DFT results

With r²SCAN+rVV10, we obtain for Li4HCl3 (space group Pm-3m) (remark: doubtful: it includes the strain energy of another functional's geometry) an alloy formation enthalpy from the Fm-3m parent compounds LiCl and LiH of 76.85 meV per atom.

With r²SCAN+rVV10, we obtain for Li4H3Cl (space group Pm-3m) (remark: doubtful: it includes the strain energy of another functional's geometry) an alloy formation enthalpy from the Fm-3m parent compounds LiCl and LiH of 129.7 meV per atom.